Calculated properties

FrFeF6 in R-3m, No. 166, in the unit cell of FrRuF6 / r2SCAN (remark: without LO-TO splitting) / top optical phonon 677 cm-1
SbRh3 in Pm-3m, No. 221 / PBEsol+DMFT / largest lasting moment of a d shell in the paramagnet 0.060 μB / largest instantaneous moment of a d shell 1.225 μB / mass enhancement of the quasiparticles 1.164
Ag2CuAuGa8 in I4/mmm, No. 139 / r2SCAN+rVV10 / energy of formation 0.0 eV/atom
Pb3HgSTe3 in R3m, No. 160 / HSE06 / volume 31 Å³/atom